r2SCAN+rVV10 gives bis(2,4-dimethylpentadienyl)ruthenium adsorbed on clean Co(0001) (1.47 nm² cell) (remark: a lower, reacted state exists) a d$_{min}$(C_molecule–Co_surface) of 2.23 Å, a maximum relative elongation of the molecule's Ru–C bonds on adsorption of 14 % and a total Bader charge of the adsorbed molecule of -0.01 e.